Calculated properties

At the HSE06 hybrid DFT level, tetragonal Hf₆ZrTiRh₄ (I4mm, tetragonal) shows a heat of formation of -0.70 eV/atom.